DFT results

| Compound | Symmetry | Method | Static dielectric constant ε0 |
|---|---|---|---|
| GdTiMoO6 | P212121 | r2SCAN+U, with HSE06's ε∞ | 44 |